ilmenite nickel(II) titanate, (0001) surface, 13.6 Å thick by r²SCAN (remark: not the ground state) -> IP 7.5 eV
Lu₄OS₅ (C2, No. 5), (100) surface, 19.6 Å thick by GGA-PBEsol -> IP 5.6 eV
Pb₂SSe (P4mm, No. 99), (110) surface, 15.3 Å thick by DFT-LDA -> IP 4.8 eV
TaReS4 (Pm), sheet, 2 layers by PBE+D3(BJ) (remark: doubtful) -> IP 5.3 eV